DFT results

* amorphous SiO<sub>2</sub> with a surface OH density of 4.1 nm⁻², reaction (O)2AlCl* + H2O → (O)2Al(OH)* + HCl (co-reactant's ligand exchange; following O-H* + AlCl3 → O-AlCl2* + HCl and then O-H* + O-AlCl2* → (O)2AlCl* + HCl; the grafted Al is bonded to two O and one OH of the surface), 1.45 nm² surface cell: HSE06-D3(BJ)//r2SCAN+rVV10 with a ωB97M-V cluster correction (remark: not checked against measurements; includes a rearrangement of the surface; one patch of a glass that a learned potential made) initial-state adsorption energy ΔE<sub>ads</sub> (negative if energetically favourable) -1.32 eV